a free-standing Hf0.5Zr0.5O2 slab (parent phase: polar orthorhombic Pca21, orientation: (001), cation layers: 8) (polar axis c, Hf and Zr in alternate planes, with 2 H2O taken up on each face per 26 Å² cell, faces named by its polarization as cut) was studied in r²SCAN+rVV10 (remark: not checked against measurements; the film left that phase as it relaxed, and what it became depends on the search), where its mean bond length of O bound to 3 cations (at the polarization's positive face) equals 2.09 Å, its mean Bader charge of O bound to 3 cations (at the polarization's positive face) equals -1.30 e, its mean bond length of OH bound to 2 cations (at the polarization's positive face) equals 2.19 Å and its mean Bader charge of OH bound to 2 cations (at the polarization's positive face) equals -0.70 e.